First-principles data

triclinic Ag<sub>6</sub>Ga<sub>4</sub>Al<sub>2</sub>Se<sub>5</sub>S<sub>7</sub> (P1) was studied in SOGGA (remark: doubtful: it includes the strain energy of another functional's geometry), where its formation energy referenced to the I-4 phases of Ag<sub>3</sub>Ga<sub>2</sub>AlSe<sub>6</sub> and Ag<sub>3</sub>Ga<sub>2</sub>AlS<sub>6</sub> equals 6.035 meV/atom.